[GGA-PBE] spinel tritin tetranitride [Fd3̄m], substitutional O impurity at the N site, dopant: O, 6.25%: length of lattice vector a = 9.192 Å, mean dopant–neighbour distance over the 4 closest atoms = 2.270 Å, relative change in volume per atom = 1.672 %
[GGA-PBEsol] BiSb (bismuth antimonide) [P2/m], (001) face, 19.2 Å thick: E_vac − EF = 4.22 eV
[PBE+D3(BJ)] Bi2Sb2S3Te3 [Cm]: mean interlayer spacing ⟨d⟩ = 9.839 Å
[GGA-PBE] W₃Mo₅ [Pmmm], neutral missing Mo atom (site 2 of 4), W-rich limit, 32-atom supercell (remark: doubtful): E_form = 3.07 eV